HSE06-D3(BJ)//r2SCAN+rVV10 gives the reaction O-H* + Ru(EtCp)(dmpd) → O-Ru(EtCp)* + Hdmpd (first ligand exchange; dmpd = 2,4-dimethylpentadienyl) on hydroxylated m-HfO₂(1̄11) with 2.3 terminal and 2.3 bridging OH groups per nm² (1.31 nm² surface cell) (remark: r2SCAN+rVV10 missed its lab check on barriers; the path ends above the lowest product, and the step's own rise may be far lower; the saddle may be that of another motion) an overall barrier height, largest energy difference between any state and a later, higher one, counting desorption of 2.43 eV.